At the r2SCAN+rVV10 level, the Sc2N (10-17) surface (space group #166) shows a work function Φ of 3.1 eV.